Relaxed structures from a DFT study of Al on Si's site next to B on Si's site in Si2N2O (Cmc21)

They can include metastable forms, forms that only their symmetry keeps from distorting, and reference structures, such as a clean host or a free molecule. Many lattices were held, and may come from another functional. Learned potentials proposed many of the starting structures, and made any amorphous part.

A supercell with the defect (1 Al, 1 B, 64 N, 32 O and 62 Si atoms, charge -1, net moment 1 μB), relaxed in HSE06:
160
Lattice="4.4423 8.2515 -9.7118 -4.4423 -8.2515 -9.7118 -13.327 -2.7505 0" pbc="T T T"
N -1.965 -0.576 -18.717
Si -11.765 -3.597 -17.011
Si -10.528 -0.844 -17.011
Si -7.371 -0.837 -17.007
Si -1.541 -0.8 -17.05
O -13.314 -4.011 -16.833
O -8.948 -1.187 -16.819
N -2.484 -2.048 -16.262
N -11.432 -2.085 -16.23
N -6.429 -2.067 -16.246
N -1.817 0.629 -16.194
N -7.042 0.676 -16.245
Si -10.439 -4.679 -14.567
Si -7.292 -4.688 -14.553
Si -6.019 -1.91 -14.585
Si -2.86 -1.901 -14.592
Si -10.476 0.825 -14.561
Si -7.343 0.828 -14.566
Si -1.537 0.807 -14.554
Si -11.753 -1.937 -14.547
O -4.443 -1.591 -14.359
O -8.866 -4.369 -14.32
O -8.909 1.155 -14.292
O 0.024 1.13 -14.211
N -10.82 -6.187 -13.81
N -11.356 -3.443 -13.802
N -6.379 -3.421 -13.829
N -2.5 -3.418 -13.822
N -10.82 -0.689 -13.81
N -6.947 -0.679 -13.814
N -1.946 -0.69 -13.783
N -6.402 2.062 -13.816
N -2.468 2.068 -13.813
Si -6.017 -3.565 -12.161
Si -2.873 -3.566 -12.151
Si -2.858 1.921 -12.151
Si -7.267 -6.368 -12.098
Si -10.437 -6.34 -12.136
Si -11.738 -3.584 -12.132
Si -10.457 -0.818 -12.136
Si -7.311 -0.82 -12.14
Si -1.563 -0.832 -12.127
Si -6.008 1.925 -12.147
Si -1.584 4.679 -12.138
Si 1.562 4.688 -12.129
O -8.865 -6.663 -11.89
O -13.312 -3.902 -11.881
O -4.447 -3.873 -11.908
O -8.883 -1.132 -11.887
O -4.435 1.599 -11.913
O -0.011 4.363 -11.888
N -15.31 -7.575 -11.389
N -11.395 -7.569 -11.389
N -10.808 -4.825 -11.382
N -6.949 -4.799 -11.428
N -11.365 -2.072 -11.381
N -6.395 -2.067 -11.387
N -2.484 -2.074 -11.372
N -10.843 0.687 -11.382
N -6.927 0.684 -11.384
N -1.942 0.679 -11.375
N -6.38 3.435 -11.392
N -2.496 3.428 -11.381
N 1.939 6.189 -11.381
B -5.998 -7.506 -9.77
Si -7.271 -4.696 -9.759
Si -16.346 -10.184 -9.726
Si -14.965 -7.449 -9.711
Si -11.8 -7.437 -9.72
Si -10.454 -4.708 -9.705
Si -11.734 -1.921 -9.71
Si -6.017 -1.933 -9.716
Si -2.869 -1.923 -9.706
Si -7.308 0.83 -9.715
Si -1.566 0.825 -9.707
Si -10.464 0.856 -9.712
Si -6.024 3.593 -9.718
Si -2.871 3.575 -9.711
Si -1.581 6.333 -9.71
Si 1.582 6.398 -9.709
O -13.383 -7.18 -9.481
O -4.596 -7.184 -9.517
O -4.446 -1.604 -9.479
O -8.882 1.145 -9.483
O 0.013 1.117 -9.464
O -4.445 3.888 -9.467
O -0.013 6.649 -9.478
O -8.852 -4.52 -9.449
N -6.797 -6.27 -9.093
N -15.417 -8.932 -8.954
N -11.402 -8.936 -8.959
N -10.93 -6.177 -8.955
N -6.385 -3.456 -8.963
N -11.317 -3.419 -8.954
N -10.841 -0.657 -8.956
N -6.935 -0.684 -8.96
N -6.391 2.077 -8.959
N -6.95 4.833 -8.97
N -1.959 4.822 -8.954
N 1.961 4.864 -8.96
N -2.502 -3.423 -8.944
N -1.956 -0.678 -8.947
N -2.479 2.073 -8.949
Si -10.503 -6.368 -7.291
Al -7.318 -6.404 -7.273
Si -11.728 -3.582 -7.287
Si -6.035 -3.574 -7.264
Si -2.874 -3.571 -7.271
Si -10.46 -0.811 -7.286
Si -7.307 -0.812 -7.285
Si -1.563 -0.829 -7.278
Si -6.006 1.931 -7.288
Si -2.857 1.919 -7.277
Si -1.58 4.679 -7.283
Si 1.577 4.704 -7.293
O -8.977 -6.774 -7.12
O -13.31 -3.887 -7.074
O -8.883 -1.125 -7.052
O -4.434 1.598 -7.052
O -0.002 4.381 -7.053
O -4.448 -3.863 -7.044
N -15.294 -7.581 -6.522
N -10.835 -4.838 -6.529
N -6.95 -4.771 -6.523
N -11.361 -2.071 -6.532
N -2.473 -2.07 -6.509
N -6.377 -2.04 -6.535
N -10.844 0.691 -6.531
N -6.936 0.696 -6.53
N -1.942 0.675 -6.517
N -6.363 3.44 -6.531
N -2.48 3.422 -6.517
Si -10.446 -4.687 -4.862
Si -7.297 -4.678 -4.874
Si -11.74 -1.928 -4.861
Si -6.017 -1.918 -4.856
Si -10.464 0.837 -4.86
Si -7.312 0.833 -4.856
Si -2.866 -1.914 -4.836
Si -1.564 0.818 -4.842
O -8.879 -4.384 -4.591
O -4.443 -1.59 -4.616
O 0.013 1.135 -4.627
O -8.887 1.156 -4.622
N -11.363 -3.433 -4.107
N -6.398 -3.419 -4.093
N -2.515 -3.434 -4.095
N -10.834 -0.674 -4.104
N -6.948 -0.677 -4.101
N -1.949 -0.673 -4.071
N -2.469 2.061 -4.076
Si -11.761 -3.583 -2.438
Si -10.488 -0.834 -2.424
Si -7.332 -0.829 -2.43
Si -1.569 -0.805 -2.382
O -13.323 -3.94 -2.209
O -8.909 -1.144 -2.187
N -11.429 -2.068 -1.679
N -6.412 -2.068 -1.668
N -1.92 0.67 -1.582
